Calculated properties

According to mBEEF, a thin film exposing the (110) face of Ta₃In (thickness ≈ 7 Å) has a work function of 4.78 eV.
At the HSE06 level, Ru2RhAl3 in P4/mmm shows a density of states within about 0.2 eV of the Fermi level of 0.362 states/eV per atom.
At the PBEsol level, the HfNiGe (11-20) surface in P6₃mc (8.1 Å thick film) shows a surface energy of 2.36 J/m2.
At the HSE06 level, ordered Ga₀.₅Al₀.₅Sb₀.₅As₀.₅ in P1 shows a calculated band gap of 0.83 eV.
According to r2SCAN+rVV10, a 2D sheet of AlSiTe in R-3m (number of layers: 1) has a cleavage energy of 0.25 J/m2.
At the HLE17 level, the InAl₂Sb₃ (010) surface in Cc (20.0 Å thick film) shows an ionization potential of 5.84 eV.
According to r2SCAN, the MgAl₂GeN₄ (100) surface in I-42m (11.3 Å thick film) has a mean distance to the nearest neighbour of 1.857 Å, a distance between the film's outermost nuclei of 11.09 Å and a shortest distance between two atoms of 1.747 Å.
At the PBEsol level, the LaVN₂ (10-10) surface in P3₁21 (11.2 Å thick film) shows a mean distance to the nearest neighbour of 1.985 Å, a distance between the film's outermost nuclei of 10.54 Å and a shortest distance between two atoms of 1.719 Å.